DFT results

| Crystal | Case | Method | Remark | Result |
|---|---|---|---|---|
| bare Mo(110) surface | reaction InMe3 → InCH3* + CH3* + CH3* (in which further bonds part too; InMe3 = trimethylindium), A = 1.12 nm², P = 10 Pa | transition-state theory on rev-vdW-DF2//r2SCAN+rVV10 | this method missed its lab check on sticking probabilities; an upper limit; no saddle was found; other bonds change too | lg(r_net / s⁻¹) per site, competing pathways excluded, T = 150 °C 4.3; lg(r_net / s⁻¹) per site, competing pathways excluded, T = 250 °C 4.3; lg(r_net / s⁻¹) per site, competing pathways excluded, T = 350 °C 4.2; lg(r_net / s⁻¹) per site, competing pathways excluded, T = 450 °C 4.2 |
| Si(CH₃)₂(OH)_ads on tungsten (110) | - | rev-vdW-DF2 | - | net charge of the adsorbed species by Bader analysis -0.30 e; adsorption-induced work function change at a coverage of one adsorbate per 1.14 nm² -0.79 eV; highest unscaled harmonic adsorbate frequency ω_max 3608 cm⁻¹ |